Simulation summary

crystal  symmetry  theory  modulus of elasticity in shear [GPa]  elastic modulus [GPa]
N3SrZr2  P-3m1  DFT-r2SCAN  134  325